First-principles data

Calculations on LaGeNbO₆ in No. 163 with PBEsol yield an average volume per atom of 13.1 Å3/atom. With HSE12s, we obtain for YAu in No. 63 a calculated electronic band gap of 0.00 eV. Calculations on NiAs-type BaO in P63/mmc with HSE06 yield an average volume per atom of 20.4 Å3/atom. With SG4, we obtain for Ba₃Ti₂O₇ in No. 44 (-3% biaxial strain in (010), no Poisson relaxation) a calculated electronic band gap of 1.98 eV. Calculations on UCo₄Sn in No. 216 (uniaxially strained by +1.5% along [111], zero transverse strain) with HSE06 yield a calculated electronic band gap of 0.00 eV. Calculations on W₂Ru₅Ni in No. 38 ((001) biaxial strain, ε = +1%) with MS-B86bl yield a D(E) averaged from about 0.2 eV below to about 0.2 eV above EF of 0.650 states/eV per atom. With r2SCAN, we obtain for Pb₄SnSTe₄ in No. 107 an electron effective mass of 0.50 m₀. Calculations on 2H-tungsten ditelluride in No. 194 (uniaxial [112̄0] strain of +0.75%) with r²SCAN+rVV10 (remark: doubtful) yield an onset of the high-absorption region (α ≥ 10/μm) of 1.455 eV. Calculations on Ca₂CdO₂I₂ in No. 12 with PBEsol+D3(BJ) yield a calculated minimum vertical band gap of 3.217 eV. With PBEsol, we obtain for CoNiB in No. 39 ((100) biaxial strain, ε = +0.75%) an average volume per atom of 8.5 Å3/atom. Calculations on Fe6CoNi3 in P4mm with SOGGA yield a net magnetization of 1.81 Bohr magnetons per atom. With PBEsol, we obtain for ilmenite-type CuVO₃ in No. 148 an enthalpy of formation of -1.81 eV per atom.